Simulation summary

When an O vacancy with added H near the interface of SiO2 on the polar faces of GaN (0.7 Å deep in a-SiO₂ on Ga-face GaN (0001), interface 1) is calculated with TASK (remark: one site in one model; the passivant doesn't stay bonded at the defect; the same calculation in HSE06 missed its lab check), the +3/+1 trap level above the GaN valence band edge is 0.23 eV. When an O vacancy near the interface of Al2O3 on GaN(0001) (3.6 Å into the amorphous Al2O3 from interface 1, the Ga face, (0001), of GaN against Al2O3, at a site bonded to 3 Al) is calculated with HISS (remark: one site in one model; a lower structure may be missing; the same calculation in HSE06 missed its lab check), the +2/0 trap level above the GaN valence band edge is 3.22 eV. We ran HISS on an N vacancy in the interfacial region of pseudomorphic Al₀.₂₅Ga₀.₇₅N on GaN(0001) (d = 6.2 Å from interface 2 into GaN, (000-1) N-face of GaN abutting Al₀.₂₅Ga₀.₇₅N, NN: 4 Ga) (remark: one site in one model; the same calculation in HSE06 missed its lab check) and found that its +3/+1 trap level above the GaN valence band edge is 0.87 eV, its +1/0 trap level above the GaN valence band edge is 3.61 eV and its 0/-1 trap level above the GaN valence band edge is 3.67 eV. We ran TASK on an N-Ga3 dangling bond near the polar GaN/Si₃N₄ interfaces (depth 1.0 Å in the GaN, N-polar (000-1) face against Si₃N₄, interface 2) (remark: one site in one model; a metastable level in HSE06; the defect moves or rebonds away from this site; a nearby site is lower; a lower state of another sort isn't counted; the same calculation in HSE06 failed its lab check on Si and SiC) and found that its +1/0 trap level above the GaN valence band edge is 1.07 eV and its 0/-1 trap level above the GaN valence band edge is 0.54 eV. We ran r2SCAN on near-interfacial oxygen vacancy in the HfO₂/GaN(0001) system (HfO₂/GaN interface #1 (Ga-polar, (0001)), 2.5 Å on the amorphous HfO₂ side, bonded to 3 Hf) (remark: one site in one model; one charge is only metastable; a lower structure may be missing; the same calculation in HSE06 missed its lab check) and found that its +2/+1 trap level above the GaN valence band edge is 3.21 eV. When an interstitial H atom near the interface of Al₂SiO₅ with GaN(0001) (5.1 Å into the GaN from interface 2, the N face, (000-1), of GaN against Al2SiO5, bonded to 1 Ga + 1 N at charge +1, bonded to 3 Ga at charge -1) is calculated with TASK (remark: one site in one model; the same calculation in HSE06 missed its lab check), the +1/-1 trap level above the GaN valence band edge is 2.32 eV.